Simulation summary

crystal; case; theory; remark; result
non-crystalline Ga-Zn oxide of metal composition Ga:Zn = 1:2; "Zn atom (neighbours O at 1.90, 1.95 and 2.06 Å; H at 1.66 Å; nearest metal Zn at 2.92 Å; 1.66 Å from the defect) at interstitial H (charge -1; as H on metal; nearest metals Zn at 1.7 Å, Ga at 1.7 Å, Zn at 2.7 Å, Zn at 3.0 Å and Zn at 3.1 Å)"; r2SCAN; "such values missed their lab check; a learned potential made the glass; usually not the lowest form at this charge; the sign means little, as η is near 1"; "zinc-67 quadrupolar coupling C_Q -15.9 MHz; asymmetry ηQ of the quadrupole coupling tensor 1"
non-crystalline In-Zn oxide of metal composition In:Zn = 1:5; Zn atom (bonded to 4 O at 1.99 to 2.04 Å), melt-quench model no. 6, without defects; r2SCAN; "such values missed their lab check; a learned potential made the glass"; "zinc-67 quadrupolar coupling C_Q -12.8 MHz; asymmetry ηQ of the quadrupole coupling tensor 0.65"
non-crystalline In-Zn oxide of metal composition In:Zn = 1:2; "Zn atom (bonded to 4 O; 3.24 Å from the defect) at an O vacancy holding two H (charge 0; as two H on metals; the missing O was bonded to 2 In and 2 Zn; nearest metals Zn at 1.9 Å, In at 2.4 Å, Zn at 2.6 Å, In at 2.8 Å and Zn at 3.0 Å)"; LAK on r2SCAN geometries; "such values missed their lab check; a learned potential made the glass"; zinc-67 quadrupolar coupling C_Q 23.8 MHz
amorphous Ga-Zn oxide (Ga:Zn = 1:5); "Zn atom (bonded to 4 O; 3.42 Å from the defect) at an O vacancy with one H 2.3 Å away (charge -1; as H on metal; the missing O was bonded to 2 Ga and 1 Zn; the metals nearest to the vacant site are Ga at 1.6 Å, Ga at 1.8 Å, Zn at 2.5 Å, Zn at 2.9 Å and Zn at 3.3 Å)"; r2SCAN; "such values missed their lab check; a learned potential made the glass; metals trap two of the electrons, and in HSE06 such forms are almost never as stable as charge +1"; "zinc-67 quadrupolar coupling C_Q 26.0 MHz; asymmetry ηQ of the quadrupole coupling tensor 0.87"